First-principles data

Crystal, Case, Functional, Magnetic moment within the departing fragment's atomic spheres (at 126.85 fs) [μB], Magnetic moment within the departing fragment's atomic spheres (at 176.4 fs) [μB], Magnetic moment within the departing fragment's atomic spheres (at 207.65 fs) [μB]
Cl-exchanged hydroxylated monoclinic HfO2(-111) slab with 2.3 terminal and 2.3 bridging OH nm⁻² and 0.8 Cl nm⁻² in place of OH, "recoil ejection of Hf from the surface, kick along the outward normal to the Hf atom, which has 6 Hf-O and 1 Hf-Cl bonds to the surface and lies 1.91 Å below the highest atom, 1.31 nm² cell at 0 K, one trajectory after a recoil of 23.75 eV, the departing fragment being the kicked atoms with any ligands that hung on them, less any that have broken away", r2SCAN molecular dynamics, 0.00, 0.00, 0.00